First-principles data

barium phosphide (P$\bar{3}$m1); DFT (PBEsol); theoretical E$_{gap}$: 0.15 eV
CsCaP (cesium calcium phosphide) (P4/nmm), under biaxial strain of +1% in the (001) plane, other dimensions fixed; HSE06 hybrid DFT; theoretical E$_{gap}$: 2.37 eV
Ti-Fe compound Ti$_3$Fe (Immm); PET-OMat-S (machine-learned potential); compression modulus: 131 GPa
SrAg$_2$S$_2$ (strontium silver sulfide) (I4$_1$/amd), uniaxial [110] strain of +1%; PET-OMat-S (machine-learned potential); average volume per atom: 24.6 Å³/atom
Ir3NiSi2 (P-4m2); r2SCAN meta-GGA; (ρλ)_c: 8.704 10⁻¹⁶ Ω m²
Ti-Ni-In-Ga compound Ti$_3$Ni$_3$InGa$_2$ (Amm2); DFT-LDA; near-Fermi-level density of states (DOS, window half-width ≈ 0.4 eV): 0.657 states/eV per atom
BeLiVO$_4$ (beryllium lithium vanadium oxide) (I$\bar{4}$); HSE06 hybrid DFT; theoretical E$_{gap}$: 5.30 eV
Zr$_3$P$_2$O$_3$ (Cmcm); HSE06 hybrid DFT; effective mass of electrons: 0.60 mₑ
BeHgCdO$_3$ (beryllium mercury cadmium oxide) (Imm2); HSE06 hybrid DFT; effective mass of electrons: 0.18 mₑ
Ca-Ni-Ag compound CaNiAg (Imma); HSE06 hybrid DFT (remark: doubtful: it includes the strain energy of another functional's geometry); formation energy: -0.08 eV/atom
B1 cadmium(II) oxide, uniaxial [001] strain of -2.4%; PET-OMat-S (machine-learned potential); softest optical mode frequency at q = 0 (negative if unstable): 205.2 cm⁻¹
InLuC3N6 (R3c, No. 161); r2SCAN meta-GGA; static dielectric constant: 8.7
Y-Pt-In compound Y$_2$Pt$_2$In (Immm); DFT (PBEsol); Θ$_D$ (elastic): 230.3 K
Pd-Co-In compound Pd$_2$Co$_3$In$_3$ (P$\bar{6}$2m); PET-OMat-S (machine-learned potential); elastic constant C$_{11}$: 95.05 GPa; elastic constant C$_{12}$: 146.7 GPa; elastic constant C$_{13}$: 87.11 GPa; elastic constant C$_{33}$: 112.5 GPa; elastic constant C$_{44}$: 35.65 GPa
CaZr2Ag2 (I4/mmm); DFT (PBEsol); formation energy: 0.05 eV/atom
CdZn4S5 (R3m); PET-OMAD-S (machine-learned potential); elastic constant C$_{44}$: 24.93 GPa; Voigt-Reuss-Hill Poisson ratio ν$_{VRH}$: 0.320; polycrystalline longitudinal elastic wave velocity v$_l$: 5.015 km s⁻¹; transverse acoustic velocity v$_T$ in polycrystalline form: 2.578 km s⁻¹; Θ$_D$ (elastic): 315.4 K
MgLaGe$_2$ (magnesium lanthanum germanide) (P4/mmm); SCAN; formation energy: -0.51 eV/atom
Cr-Co-Ni compound CrCo$_2$Ni$_2$ (C2/m); r2SCAN meta-GGA (remark: doubtful); theoretical E$_{gap}$: 0.00 eV
ScCdAlO$_4$ (scandium cadmium aluminum oxide) (R3m); DFT (PBEsol); compression modulus: 168 GPa
Sr$_2$AgAuNi$_2$Si$_4$ (C222); DFT (PBEsol); near-Fermi-level density of states (DOS, window half-width ≈ 0.2 eV): 0.558 states/eV per atom; Voigt–Reuss–Hill shear modulus: 50.81 GPa; Hill Young's modulus E$_H$: 130.3 GPa; Voigt-Reuss-Hill Poisson ratio ν$_{VRH}$: 0.282; polycrystalline longitudinal elastic wave velocity v$_l$: 5.017 km s⁻¹; transverse acoustic velocity v$_T$ in polycrystalline form: 2.764 km s⁻¹
Y3TeS2 (P-3m1); optB88-vdW (remark: doubtful: it includes the strain energy of another functional's geometry); formation energy: -2.06 eV/atom
Ir-Ni compound Ir$_2$Ni (P$\bar{3}$m1), uniaxial [11$\bar{2}$0] strain of -2%; HSE06 hybrid DFT (remark: without LO-TO splitting); maximum zone-center phonon frequency (no LO-TO splitting): 262 cm⁻¹
PbLaNaSeTe$_2$ (Cmcm); PET-OMAD-S (machine-learned potential) (remark: without LO-TO splitting); maximum zone-center phonon frequency (no LO-TO splitting): 240 cm⁻¹
Sr$_3$Ti$_2$ZrO$_9$ (strontium titanium zirconium oxide) (P$\bar{3}$m1); DFT (PBEsol); compression modulus: 176 GPa
Cu3AsSe3S (R3m), at 4 GPa; DFT (PBEsol); near-Fermi-level density of states (DOS, window half-width ≈ 0.2 eV): 0.345 states/eV per atom
SrSnHgO2Cl2 (Cm); r2SCAN meta-GGA (remark: without LO-TO splitting); maximum zone-center phonon frequency (no LO-TO splitting): 558 cm⁻¹
CdHg$_2$STe$_2$ (C222); r2SCAN meta-GGA; formation energy: -0.22 eV/atom
FrAu$_2$CuSe$_2$ (francium gold copper selenide) (C2/m); r2SCAN+D3(BJ); directional harmonic mean hole mass ⟨1/m$_h$*⟩⁻¹: 0.503 mₑ
Ti$_2$CO (R3m); RPA@r2SCAN; formation energy: -1.82 eV/atom
Pt-Zn-Ag compound PtZnAg$_2$ (P4mm); MS0; average volume per atom: 15.4 Å³/atom
beta-molybdenum digermanide (I4/mmm), [001] axis strained by +1.6%, remaining dimensions unchanged; r2SCAN meta-GGA; near-Fermi-level density of states (DOS, window half-width ≈ 0.2 eV): 0.191 states/eV per atom; Fermi-surface average of v$_F$: 4.095 10⁵ m/s; strain energy: 4.400 meV/atom; tension-positive uniaxial stress: 5.475 GPa
CV$_2$ (P$\bar{3}$m1); HSE06 hybrid DFT (remark: doubtful); Fermi-surface average of v$_F$: 2.803 10⁵ m/s